Task: estimate the r2SCAN+rVV10 result for hole self-trapping in C10H10Na2O8S2 in P2_1/c, monoclinic.
Answer: self-trapping energy E_ST 0.25 eV, height of the level above the top of the valence band 0.74 eV and lattice distortion energy 0.49 eV

Q: What does r2SCAN give for hole self-trapping in calcium monophosphide in P-62m, hexagonal (remark: no self-trapped carrier was found)?
A: The self-trapping energy E_ST is 0.00 eV.

Task: estimate the r2SCAN result for hole self-trapping in Mg2Si2AsP3 in C2, monoclinic (remark: no self-trapped carrier was found).
Answer: self-trapping energy E_ST 0.00 eV

Q: What does r2SCAN give for hole self-trapping in NaCaSiO4H in P2_1, monoclinic?
A: The self-trapping energy E_ST is 1.17 eV, the height of the level above the top of the valence band is 2.82 eV and the lattice distortion energy is 1.65 eV.

Task: estimate the r2SCAN result for a self-trapped electron in ZnMo2O7 in P21.
Answer: self-trapping energy E_ST 0.72 eV, energy level below the conduction band minimum 1.58 eV and lattice distortion energy 0.86 eV

Task: estimate the r2SCAN result for a self-localized electron in In2GeS4 in Pnma, orthorhombic (remark: no self-trapped carrier was found).
Answer: self-trapping energy E_ST 0.00 eV

Q: What does r2SCAN give for a self-localized electron in stannite copper zinc germanium sulfide in I-42m, tetragonal (remark: no self-trapped carrier was found)?
A: The self-trapping energy E_ST is 0.00 eV.

Task: estimate the r2SCAN+rVV10 result for a self-trapped hole in ZnIn2TeSe3 in P1 (remark: no self-trapped carrier was found).
Answer: self-trapping energy E_ST 0.00 eV

Task: estimate the r2SCAN+rVV10 result for a self-localized electron in SbAsSe3 in Pnma, orthorhombic (remark: no self-trapped carrier was found).
Answer: self-trapping energy E_ST 0.00 eV

Task: estimate the r2SCAN+rVV10 result for hole self-trapping in Ge4SeS3 in P-1, triclinic (remark: no self-trapped carrier was found).
Answer: self-trapping energy E_ST 0.00 eV

Task: estimate the r2SCAN result for a self-localized electron in lead titanium oxide (PbTi3O7) in P2_1/m, monoclinic.
Answer: self-trapping energy E_ST 0.26 eV, energy level below the conduction band minimum 0.68 eV and lattice distortion energy 0.42 eV

Q: What does r2SCAN+rVV10 give for a self-trapped electron in Cd2Sn2AsP3 in C2 (remark: no self-trapped carrier was found)?
A: The self-trapping energy E_ST is 0.00 eV.

Task: estimate the r2SCAN result for a self-localized electron in Ho3LiGe2O8F2 in C2/c, monoclinic.
Answer: self-trapping energy E_ST 0.81 eV, energy level below the conduction band minimum 2.96 eV, lattice distortion energy 2.15 eV and barrier height for site-to-site hopping 0.78 eV

Q: What does r2SCAN+rVV10 give for hole self-trapping in PdGeO4 in C2/m, monoclinic?
A: The self-trapping energy E_ST is 0.07 eV, the height of the level above the top of the valence band is 0.52 eV and the lattice distortion energy is 0.45 eV.

Q: What does r2SCAN give for hole self-trapping in calcium hafnium oxide (Ca6HfO8) in Fm-3m, cubic?
A: The self-trapping energy E_ST is 0.51 eV, the height of the level above the top of the valence band is 1.53 eV and the lattice distortion energy is 1.02 eV.

Task: estimate the r2SCAN result for hole self-trapping in Na2RbBO3 in Pmmn, orthorhombic.
Answer: self-trapping energy E_ST 0.66 eV, height of the level above the top of the valence band 1.77 eV and lattice distortion energy 1.11 eV

Task: estimate the r2SCAN+rVV10 result for a self-trapped electron in AlSiSe3 in P-31m (remark: no self-trapped carrier was found).
Answer: self-trapping energy E_ST 0.00 eV

Q: What does r2SCAN+rVV10 give for a self-trapped hole in CsAgCl2 in Cmcm?
A: The self-trapping energy E_ST is 0.44 eV, the height of the level above the top of the valence band is 1.20 eV, the lattice distortion energy is 0.76 eV and the barrier height for site-to-site hopping is 0.17 eV.

Task: estimate the r2SCAN+rVV10 result for hole self-trapping in cadmium zinc selenide (CdZnSe2) in I-42d, tetragonal (remark: no self-trapped carrier was found).
Answer: self-trapping energy E_ST 0.00 eV

Q: What does r2SCAN give for a self-localized electron in BeMgSi2P4 in I-4, tetragonal (remark: no self-trapped carrier was found)?
A: The self-trapping energy E_ST is 0.00 eV.

Task: estimate the r2SCAN result for a self-trapped electron in beta-CdP2 in P43212 (remark: no self-trapped carrier was found).
Answer: self-trapping energy E_ST 0.00 eV

Task: estimate the r2SCAN result for a self-trapped hole in Ca4Al2Si2O11 in C2.
Answer: self-trapping energy E_ST 0.83 eV, height of the level above the top of the valence band 2.03 eV and lattice distortion energy 1.20 eV

Task: estimate the r2SCAN+rVV10 result for hole self-trapping in cadmium zinc telluride (CdZnTe2) in I-42d, tetragonal (remark: no self-trapped carrier was found).
Answer: self-trapping energy E_ST 0.00 eV

Q: What does r2SCAN give for a self-localized electron in cobalt diphosphide in P2_1/c, monoclinic (remark: no self-trapped carrier was found)?
A: The self-trapping energy E_ST is 0.00 eV.

Q: What does r2SCAN+rVV10 give for a self-localized electron in barium terbium sulfide (BaTb2S4) in Pnma, orthorhombic (remark: no self-trapped carrier was found)?
A: The self-trapping energy E_ST is 0.00 eV.

Task: estimate the r2SCAN result for hole self-trapping in strontium calcium phosphide (SrCa4P8) in C2/m, monoclinic (remark: no self-trapped carrier was found).
Answer: self-trapping energy E_ST 0.00 eV

Q: What does r2SCAN give for a self-localized electron in calcite-type indium borate (remark: no self-trapped carrier was found)?
A: The self-trapping energy E_ST is 0.00 eV.

Task: estimate the r2SCAN result for hole self-trapping in In6TeO12 in R-3, rhombohedral.
Answer: self-trapping energy E_ST 0.43 eV, height of the level above the top of the valence band 1.18 eV and lattice distortion energy 0.75 eV

Q: What does r2SCAN+rVV10 give for a self-trapped electron in VOF3 in P21/c?
A: The self-trapping energy E_ST is 0.82 eV, the energy level below the conduction band minimum is 1.74 eV, the lattice distortion energy is 0.92 eV and the barrier height for site-to-site hopping is 0.30 eV.

Q: What does r2SCAN give for hole self-trapping in magnesium zinc sulfide (Mg2ZnS3) in Cc, monoclinic?
A: The self-trapping energy E_ST is 0.01 eV, the height of the level above the top of the valence band is 1.16 eV and the lattice distortion energy is 1.15 eV.

Q: What does r2SCAN give for a self-localized electron in Dy2OS2 in P2_1/c, monoclinic?
A: The self-trapping energy E_ST is 0.11 eV, the energy level below the conduction band minimum is 0.65 eV and the lattice distortion energy is 0.54 eV.

Task: estimate the r2SCAN+rVV10 result for hole self-trapping in thallium hafnium selenide (Tl2HfSe3) in P2_1/m, monoclinic (remark: no self-trapped carrier was found).
Answer: self-trapping energy E_ST 0.00 eV